Task: estimate the r2SCAN+rVV10 with HSE06 band edges result for GeO<sub>2</sub>(100) [P4<sub>2</sub>/mnm] grown on Cu<sub>2</sub>O(110) [Pn-3m].
Answer: band offset VBM(GeO<sub>2</sub>) − VBM(Cu<sub>2</sub>O) -2.86 eV and band offset CBM(GeO<sub>2</sub>) − CBM(Cu<sub>2</sub>O) -1.06 eV

Task: estimate the r2SCAN+rVV10 with HSE06 band edges result for Fd-3m Si(100) on P4/nmm LiOH(001).
Answer: band offset VBM(Si) − VBM(LiOH) 1.49 eV and band offset CBM(Si) − CBM(LiOH) -3.58 eV

Q: What does r2SCAN+rVV10 with HSE06 band edges give for I-42d CaGeN2(110) on R-3c Al2O3(11-23)?
A: The band offset VBM(CaGeN<sub>2</sub>) − VBM(Al<sub>2</sub>O<sub>3</sub>) is 1.85 eV and the band offset CBM(CaGeN<sub>2</sub>) − CBM(Al<sub>2</sub>O<sub>3</sub>) is -2.34 eV.

Task: estimate the r2SCAN+rVV10 with HSE06 band edges result for BaPdS<sub>2</sub>(010) [Cmcm] grown on Hf<sub>2</sub>N<sub>2</sub>S(01-11) [P-3m1].
Answer: band offset VBM(BaPdS<sub>2</sub>) − VBM(Hf<sub>2</sub>N<sub>2</sub>S) 0.177 eV and band offset CBM(BaPdS<sub>2</sub>) − CBM(Hf<sub>2</sub>N<sub>2</sub>S) -0.371 eV

Task: estimate the r2SCAN+rVV10 with HSE06 band edges result for CaSnF<sub>6</sub>(01-12) [R-3] grown on ZrO<sub>2</sub>(210) [Pca2<sub>1</sub>].
Answer: band offset VBM(CaSnF<sub>6</sub>) − VBM(ZrO<sub>2</sub>) -3.36 eV and band offset CBM(CaSnF<sub>6</sub>) − CBM(ZrO<sub>2</sub>) -0.892 eV

Task: estimate the r2SCAN+rVV10 with HSE06 band edges result for MgBe<sub>2</sub>N<sub>2</sub>(0001) [P-3m1] grown on Bi<sub>2</sub>Te<sub>3</sub>(0001) [R-3m].
Answer: band offset VBM(MgBe<sub>2</sub>N<sub>2</sub>) − VBM(Bi<sub>2</sub>Te<sub>3</sub>) 0.0713 eV and band offset CBM(MgBe<sub>2</sub>N<sub>2</sub>) − CBM(Bi<sub>2</sub>Te<sub>3</sub>) 5.24 eV

Task: estimate the r2SCAN+rVV10 with HSE06 band edges result for BN(110) [F-43m] grown on MgTi<sub>2</sub>O<sub>5</sub>(001) [Cmcm].
Answer: band offset VBM(BN) − VBM(MgTi<sub>2</sub>O<sub>5</sub>) 2.11 eV and band offset CBM(BN) − CBM(MgTi<sub>2</sub>O<sub>5</sub>) 3.45 eV

Task: estimate the r2SCAN+rVV10 with HSE06 band edges result for MgTa<sub>2</sub>O<sub>6</sub>(101) [P4<sub>2</sub>/mnm] grown on ScTaO<sub>4</sub>(010) [P2/c].
Answer: band offset VBM(MgTa<sub>2</sub>O<sub>6</sub>) − VBM(ScTaO<sub>4</sub>) 0.0499 eV and band offset CBM(MgTa<sub>2</sub>O<sub>6</sub>) − CBM(ScTaO<sub>4</sub>) -1.30 eV

Q: What does r2SCAN+rVV10 with HSE06 band edges give for SiO<sub>2</sub>(101) [P4<sub>1</sub>2<sub>1</sub>2] grown on RbPrSe<sub>2</sub>(0001) [R-3m] (remark: 4f levels left out)?
A: The band offset VBM(SiO<sub>2</sub>) − VBM(RbPrSe<sub>2</sub>) is -4.95 eV and the band offset CBM(SiO<sub>2</sub>) − CBM(RbPrSe<sub>2</sub>) is 0.0928 eV.

Q: What does r2SCAN+rVV10 with HSE06 band edges give for BeTe(110) [F-43m] grown on CuInSe<sub>2</sub>(110) [I-42d]?
A: The band offset VBM(BeTe) − VBM(CuInSe<sub>2</sub>) is -0.00406 eV and the band offset CBM(BeTe) − CBM(CuInSe<sub>2</sub>) is 1.64 eV.

Q: What does r2SCAN+rVV10 with HSE06 band edges give for LaBr<sub>3</sub>(10-10) [P6<sub>3</sub>/m] grown on MoSe<sub>2</sub>(0001) [P6<sub>3</sub>/mmc]?
A: The band offset VBM(LaBr<sub>3</sub>) − VBM(MoSe<sub>2</sub>) is -2.25 eV and the band offset CBM(LaBr<sub>3</sub>) − CBM(MoSe<sub>2</sub>) is 0.752 eV.

Q: What does r2SCAN+rVV10 with HSE06 band edges give for MgGeN<sub>2</sub>(100) [Pna2<sub>1</sub>] grown on Ga<sub>2</sub>Te<sub>5</sub>(100) [I4/m]?
A: The band offset VBM(MgGeN<sub>2</sub>) − VBM(Ga<sub>2</sub>Te<sub>5</sub>) is -0.747 eV and the band offset CBM(MgGeN<sub>2</sub>) − CBM(Ga<sub>2</sub>Te<sub>5</sub>) is 1.92 eV.

Q: What does r2SCAN+rVV10 with HSE06 band edges give for F-43m BN(110) on P-4m2 AlGaAs2(100) [zincblende (110)], fit 2?
A: The band offset VBM(BN) − VBM(AlGaAs<sub>2</sub>) is -2.38 eV and the band offset CBM(BN) − CBM(AlGaAs<sub>2</sub>) is 1.66 eV.

Task: estimate the r2SCAN+rVV10 with HSE06 band edges result for SnS(100) [Pnma] grown on CaF<sub>2</sub>(111) [Fm-3m].
Answer: band offset VBM(SnS) − VBM(CaF<sub>2</sub>) 5.08 eV and band offset CBM(SnS) − CBM(CaF<sub>2</sub>) -3.18 eV

Q: What does r2SCAN+rVV10 with HSE06 band edges give for R-3c AlF3(10-14) on P-4m2 Ga2AsP(100) [zincblende (110)]?
A: The band offset VBM(AlF<sub>3</sub>) − VBM(Ga<sub>2</sub>AsP) is -7.16 eV and the band offset CBM(AlF<sub>3</sub>) − CBM(Ga<sub>2</sub>AsP) is 1.83 eV.

Q: What does r2SCAN+rVV10 with HSE06 band edges give for SrCaGe(101) [Pnma] grown on Cu<sub>2</sub>ZnSiS<sub>4</sub>(110) [Pmn2<sub>1</sub>]?
A: The band offset VBM(SrCaGe) − VBM(Cu<sub>2</sub>ZnSiS<sub>4</sub>) is 1.61 eV and the band offset CBM(SrCaGe) − CBM(Cu<sub>2</sub>ZnSiS<sub>4</sub>) is -0.238 eV.

Task: estimate the r2SCAN+rVV10 with HSE06 band edges result for AlF<sub>3</sub>(10-14) [R-3c] grown on InP(110) [F-43m].
Answer: band offset VBM(AlF<sub>3</sub>) − VBM(InP) -6.60 eV and band offset CBM(AlF<sub>3</sub>) − CBM(InP) 2.77 eV

Q: What does r2SCAN+rVV10 with HSE06 band edges give for SrSiO<sub>3</sub>(10-1) [C2/c] grown on CdS(11-20) [P6<sub>3</sub>mc]?
A: The band offset VBM(SrSiO<sub>3</sub>) − VBM(CdS) is -2.12 eV and the band offset CBM(SrSiO<sub>3</sub>) − CBM(CdS) is 2.15 eV.

Q: What does r2SCAN+rVV10 with HSE06 band edges give for InGaSb<sub>2</sub>(100) [P-4m2] [zincblende (110)] grown on BaTe(100) [Fm-3m]?
A: The band offset VBM(InGaSb<sub>2</sub>) − VBM(BaTe) is 1.04 eV and the band offset CBM(InGaSb<sub>2</sub>) − CBM(BaTe) is -0.895 eV.

Task: estimate the r2SCAN+rVV10 with HSE06 band edges result for R-3m Sb2Te3(0001) on P-3m1 MgCl2(0001).
Answer: band offset VBM(Sb<sub>2</sub>Te<sub>3</sub>) − VBM(MgCl<sub>2</sub>) 4.30 eV and band offset CBM(Sb<sub>2</sub>Te<sub>3</sub>) − CBM(MgCl<sub>2</sub>) -2.49 eV

Task: estimate the r2SCAN+rVV10 with HSE06 band edges result for P4/nmm LaOCl(001) on Fm-3m BaO(100).
Answer: band offset VBM(LaOCl) − VBM(BaO) -3.76 eV and band offset CBM(LaOCl) − CBM(BaO) -1.38 eV

Q: What does r2SCAN+rVV10 with HSE06 band edges give for F-43m InP(110) on Fm-3m BaS(100)?
A: The band offset VBM(InP) − VBM(BaS) is 0.893 eV and the band offset CBM(InP) − CBM(BaS) is -0.791 eV.

Task: estimate the r2SCAN+rVV10 with HSE06 band edges result for Sc<sub>2</sub>O<sub>2</sub>S(0001) [P6<sub>3</sub>/mmc] grown on Bi<sub>2</sub>Se<sub>3</sub>(0001) [R-3m].
Answer: band offset VBM(Sc<sub>2</sub>O<sub>2</sub>S) − VBM(Bi<sub>2</sub>Se<sub>3</sub>) -0.191 eV and band offset CBM(Sc<sub>2</sub>O<sub>2</sub>S) − CBM(Bi<sub>2</sub>Se<sub>3</sub>) 2.83 eV

Task: estimate the r2SCAN+rVV10 with HSE06 band edges result for MgIn<sub>2</sub>S<sub>4</sub>(100) [Fd-3m] grown on GaP(100) [F-43m].
Answer: band offset VBM(MgIn<sub>2</sub>S<sub>4</sub>) − VBM(GaP) -1.18 eV and band offset CBM(MgIn<sub>2</sub>S<sub>4</sub>) − CBM(GaP) -0.662 eV